Ti₄Ni₂As₃ (Amm2, #38) | r2SCAN | density: 6.85 g/cm³ | energy above competing phases: 23 meV/atom | cohesive energy: 4.93 eV/atom | states at Fermi level: 0.57 per eV per atom
ZrSiPo (P4/nmm, #129) | r²SCAN+rVV10 | density: 7.56 g/cm³ | energy above competing phases: -4 meV/atom | cohesive energy: 5.12 eV/atom | states at Fermi level: 0.25 per eV per atom
NbPt₆Ga (P4/mmm, #123) | r2SCAN | density: 18.05 g/cm³ | cohesive energy: 6.02 eV/atom | states at Fermi level: 0.261 per eV per atom
InTi₄N₃ (P6₃/mmc, #194) | r2SCAN | density: 6.12 g/cm³ | energy above competing phases: -14 meV/atom | cohesive energy: 6.03 eV/atom | states at Fermi level: 0.23 per eV per atom
K3Li3P2 (P3m1) | r2SCAN | density: 1.59 g/cm³ | energy above competing phases: 95 meV/atom | cohesive energy: 2.25 eV/atom
Ba₂CdS₃ (Pnma, #62) | r²SCAN+rVV10 | density: 4.79 g/cm³ | energy above competing phases: -28 meV/atom | cohesive energy: 4.42 eV/atom
LiScO₂ (I4₁/amd, #141) | r2SCAN | density: 3.44 g/cm³ | energy above competing phases: -67 meV/atom | cohesive energy: 6.07 eV/atom
Ca2Ta2O7 (Cmcm) | r2SCAN | density: 6.26 g/cm³ | energy above competing phases: 36 meV/atom | cohesive energy: 6.92 eV/atom